Simulation summary

Within LAK on r2SCAN geometries, an O atom (bonded to 3 In and 1 Ga; 3.67 Å from the defect) at interstitial H (charge -1; as H on metal; nearest metals Ga at 1.6 Å, In at 2.5 Å, In at 2.8 Å, In at 3.1 Å and Ga at 3.2 Å) in InGaZnO4 with an amorphous structure (remark: such values missed their lab check; a learned potential made the glass; usually not the lowest form at this charge) is found to have a NQCC C_Q for ¹⁷O of 1.46 MHz.
Within transition-state theory on rev-vdW-DF2//r2SCAN+rVV10, the reaction Ru(tmm)(CO)3 → Ru(tmm)(CO)2* + CO (Ru(tmm)(CO)3 = tricarbonyl(trimethylenemethane)ruthenium) at a full inhibitor layer of (dimethylamino)trimethylsilane (bound by SiMe3(NMe2) + H* → SiC3H9* + C2H7N; 3.0 per nm²) on hydroxylated m-ZrO2(-111) slab carrying 4.5 bridging OH per nm² (at a gas pressure of 10 Pa, in a 1.33 nm² simulation cell) (remark: not checked against measurements; from a constrained structure, not a true saddle; the final products' energy is unknown; with estimated vibrations) is found to have a log10(r_net / s⁻¹) per site at 150 °C, competing reactions neglected of -47.3, a log10(r_net / s⁻¹) per site at 250 °C, competing reactions neglected of -38.4 and a log10(r_net / s⁻¹) per site at 350 °C, competing reactions neglected of -32.4.